DFT results

C7H7LiO4 (P21/c), Cl on O's site, site 4e at 0.07 0.14 0.79, in equilibrium with the phases into which the crystal would decompose
functional: r²SCAN+rVV10 with HSE06 band edges
remark: further charges may be stable
formation energy with Fermi level at valence band top (charge +1): -0.14 eV

rhombohedral Ag6IrF12 (R-3, #148)
functional: r2SCAN
sizes of spin moments (with spin-orbit coupling, Ir): 0.10 μB
net spin moment (with spin-orbit coupling): 2.02 μB per formula unit

BaSr3Zn (C2/m)
functional: r2SCAN
quadrupole coupling size (Zn): 7.68 MHz
highest NQR line (Zn): 2.19 MHz

tetragonal Ba5AuIn4 (P4/mmm, #123)
functional: r2SCAN
field gradient Vzz (Au): -8.77 ×10²¹ V/m²
field gradient's asymmetry (Au): 0.00
quadrupole coupling size (Au): 116 MHz
highest NQR line (Au): 58.0 MHz

hexagonal AcIr3Ge2 (P6/mmm, #191)
functional: r2SCAN
field gradient Vzz (Ir): -8.28 ×10²¹ V/m²
field gradient's asymmetry (Ir): 0.65
quadrupole coupling size (Ir): 163 MHz
highest NQR line (Ir): 87.2 MHz

rhombohedral MgAuF6 (R-3, #148)
functional: r2SCAN
quadrupole coupling size (Au): 393 MHz
highest NQR line (Au): 197 MHz

cubic C (111)/hexagonal MgTe (10-10) heterojunction
functional: r²SCAN+rVV10 with HSE06 band edges
remark: this method missed its lab check
valence offset (film less substrate): -0.67 eV
conduction offset (film less substrate): 1.52 eV

rhombohedral CeIrH6 (R-3m, #166), recoil-free γ-ray resonance absorption by iridium-193
functional: r2SCAN
quadrupole splitting (Ir): -0.60 mm/s
field gradient Vzz (Ir): -3.89 ×10²¹ V/m²
field gradient's asymmetry (Ir): 0.00

hexagonal La3AuSnSe7 (P6_3, #173), recoil-free γ-ray resonance absorption by gold-197
functional: r²SCAN+rVV10
quadrupole splitting (Au): 3.83 mm/s
field gradient Vzz (Au): 36.1 ×10²¹ V/m²
field gradient's asymmetry (Au): 0.00

Sr2AuAs2 (C2/m), 197Au Mössbauer spectrum
functional: r²SCAN+rVV10
quadrupole splitting (Au): 4.77 mm/s
field gradient Vzz (Au): 44.5 ×10²¹ V/m²
field gradient's asymmetry (Au): 0.25

orthorhombic Fe5Rh6Cu (Cmmm, #65)
functional: r²SCAN + SOC
magnetic anisotropy constant: 0.26 MJ/m³
magnetic anisotropy field: 0.39 T

monoclinic Rb2BiF6 (P2_1/c, #14)
functional: r2SCAN
electron effective mass: 11.00 electron masses

LaYPdAu (Amm2)
functional: r2SCAN
field gradient Vzz (Au): 18.6 ×10²¹ V/m²
field gradient's asymmetry (Au): 0.11

chalcopyrite BeGeAs2, Ni dopant on a Ge site
functional: HSE06
transition level above valence band (0/-1): 0.12 eV
transition level below conduction band (0/-1): 1.18 eV
transition level above valence band (-1/-2): 0.70 eV
transition level below conduction band (-1/-2): 0.59 eV

rhombohedral FeBr3 (R-3, #148)
functional: r²SCAN + SOC
orbital moments (spins along c, Fe): 0.063 μB
orbital moments (spins along c, Br): 0.018 μB
orbital moments (spins along a, Fe): 0.061 μB
orbital moments (spins along a, Br): 0.017 μB

cubic Cu3N, O dopant on a N site, chemical potentials set by the host's decomposition products
functional: r²SCAN with HSE06 band edges
formation energy with Fermi level in mid gap: 0.67 eV

1T-VCl2
functional: r²SCAN + SOC
magnetic anisotropy energy: 0.012 meV per magnetic atom

tetragonal MnNi12Zn3 (P4/mmm, #123)
functional: r²SCAN + SOC
magnetic anisotropy constant: -0.33 MJ/m³
magnetic anisotropy energy: -0.045 meV per magnetic atom

tetragonal TaCoAu (I4mm, #107), recoil-free γ-ray resonance absorption by gold-197
functional: r2SCAN
quadrupole splitting (Au): -1.31 mm/s
field gradient Vzz (Au): -12.3 ×10²¹ V/m²
field gradient's asymmetry (Au): 0.09

monoclinic Cu2O (P2_1/m, #11)
functional: HSE06 + SOC
undoped Seebeck coefficient (best conducting, 300 K): -645 μV/K
undoped Seebeck coefficient (best conducting, 600 K): -368 μV/K
undoped Seebeck coefficient (best conducting, 900 K): -263 μV/K
undoped Seebeck coefficient (second, 300 K): -184 μV/K
undoped Seebeck coefficient (second, 600 K): -112 μV/K
undoped Seebeck coefficient (second, 900 K): -93 μV/K

Nb4AlC3 MAX phase, electrons as charge carriers
functional: r²SCAN + SOC
remark: The undoped crystal's own electrons and holes change the coefficient by 10 μV/K or more up to 10²⁰ per cm³ at 300 K, up to 10²¹ at 600 K and up to 10²¹ at 900 K, and the second set's often at heavier doping and lower temperature too. Those values hang on the overlap, and on giving electrons and holes the same relaxation time. r2SCAN can close a real gap. HSE06 gives these bands no gap
highest power factor over relaxation time (300 K): 3.7 ×10¹⁰ W/(m K² s)
highest power factor over relaxation time (600 K): 15 ×10¹⁰ W/(m K² s)
highest power factor over relaxation time (900 K): 28 ×10¹⁰ W/(m K² s)

orthorhombic Ba3Au2In9 (Immm, #71)
functional: r2SCAN
field gradient Vzz (Au): -7.42 ×10²¹ V/m²
field gradient's asymmetry (Au): 0.68
quadrupole coupling size (Au): 98.1 MHz
highest NQR line (Au): 52.7 MHz

tetragonal NiPd2Cu (P4/mmm, #123)
functional: r²SCAN + SOC
magnetic anisotropy constant: -1.09 MJ/m³
magnetic anisotropy energy: -0.36 meV per magnetic atom

hexagonal NpIr3B2 (P6/mmm, #191)
functional: r2SCAN
quadrupole coupling size (B): 0.115 MHz
highest NQR line (B): 0.058 MHz